First-principles data

an unsupported 5-cation-layer (011) slab cleaved from ferroelectric o-Hf$_{0.5}$Zr$_{0.5}$O$_2$ (Pca21) (polar axis: c, ordering: alternate Hf and Zr planes, adsorbates: none) was studied in LDA on r2SCAN+rVV10 geometries (remark: not checked against measurements; it may have no barrier to the lower form; only metastable), where its vacuum level on the side the polarization points toward minus that on the opposite side equals -1.30 eV.
an unsupported 8-cation-layer (011) slab cleaved from ferroelectric o-ZrO$_2$ (Pca21) (P ∥ c, 1 NH$_3$(ads) per face, 38 Å² cell) was studied in LDA on r2SCAN+rVV10 geometries (remark: not checked against measurements; it may have no barrier to the lower form; sensitive to the arrangement of H; only metastable), where its vacuum level on the side the polarization points toward minus that on the opposite side equals -1.81 eV.